Computed values

AlB2-type scandium diboride, point defect Ca_Sc, on 1 of 8 sublattice sites / PET-OMAD-S (machine-learned potential) / substitution energy: 2.8 eV
α-tellurium dioxide (#92), point defect Cr_Te, on 1 of 8 sublattice sites / PBEsol / substitution energy: -1.1 eV
Mg3HgZn4Te8 (#156), point defect In_Zn (site 1 of 4), on 1 of 12 sublattice sites / r2SCAN (remark: doubtful) / substitution energy: 0.9 eV
Mo4S2Se3Te3 (#1), point defect Sb_Te (site 2 of 3), on 1 of 6 sublattice sites / optB88-vdW (remark: doubtful: it includes the strain energy of another functional's geometry) / substitution energy: 1.2 eV
2H-tantalum diselenide (#194), point defect Ga_Ta, on 1 of 8 sublattice sites / HSE06+D3(BJ) / substitution energy: 3.0 eV
Na2ZrGe2O7 (#2), point defect S_O (site 4 of 7), on 1 of 14 sublattice sites / SevenNet-l3i5 (machine-learned potential) / substitution energy: 2.5 eV
strontium tungstate (#15), point defect Pb_Sr, on 1 of 4 sublattice sites / r²SCAN+rVV10 / substitution energy: 4.9 eV
NaZr2AsTe2 (R-3m), Ta substituting for Zr, 1 in 8 / r2SCAN / substitution energy: 2.2 eV
Y<sub>2</sub>C<sub>3</sub>N<sub>6</sub> (C2/m), Mn replacing Y, 1 out of 6 / PBEsol / substitution energy: 6.3 eV
K7NbAs4 (Pmn21), Sr substituting for K (3-fold site), 1 in 14 / PET-OMat-S (machine-learned potential) / substitution energy: -0.3 eV
HfZr2PtAu2Al3 (#38), point defect Ni_Au, on 1 of 8 sublattice sites / PET-OMat-S (machine-learned potential) / substitution energy: 0.2 eV
CsKNa2Te2 (#99), point defect As_Te (site 2 of 2), on 1 of 8 sublattice sites / PBEsol / substitution energy: 2.6 eV
PtSi2 (#225), point defect Zn_Pt, on 1 of 16 sublattice sites / HSE06 / substitution energy: 4.3 eV
bridgmanite (MgSiO3) (Pnma), Cr substituting for Mg, 1 in 8 / r2SCAN (remark: doubtful: it includes the strain energy of another functional's geometry) / substitution energy: 3.5 eV
Hf2WTiO8 (#6), point defect Nb_Hf (site 1 of 2), on 1 of 4 sublattice sites / PBEsol (remark: doubtful) / substitution energy: 2.7 eV
beta-PbO (Pbcm), Si substituting for Pb, 1 in 16 / LDA (remark: doubtful: it includes the strain energy of another functional's geometry) / substitution energy: -1.0 eV